Computed values

At the ωB97X-D3(BJ) level, the product complex of the gas-phase ligand exchange Ru(CH2CHCH2)2(cod) + Si2H6 → RuH(CH2CHCH2)(cod) + CH2CHCH2SiH2SiH3 (singlet; cod: 1,5-cyclooctadiene) shows a distance between the Ru and C atoms whose bond is broken in the reaction of 3.71 Å, a Mayer bond index of the Ru-C bond that the reaction cleaves of 0.03, a distance between the Si and H atoms whose bond is broken in the reaction of 1.97 Å, a Mayer bond index of the Si-H bond that the reaction cleaves of 0.25, a r_Ru–H (bond formed during the reaction) of 1.60 Å and a bond order (Mayer) of the Ru–H bond formed on going from reactants to products of 0.64.